{"formula": "reaction AlHBr(g) + e⁻ → AlBr(g) + H⁻(g)", "xc": "B2GP-PLYP-D3(BJ)//ωB97X-D3(BJ)", "remark": "not checked against measurements", "thermochemical threshold E_th(0 K) [eV]": 0.97}